Simulation summary

formula & symmetry & system & method & result \\
\hline
Al4PAs3 & P3m1 & - & PBEsol & static permittivity 11 \\
Zn7MgO8 & P3m1 & -3% biaxial strain in the (0001) plane & MACE-MPA-0 (machine-learned potential) & volume 12 Å³/atom \\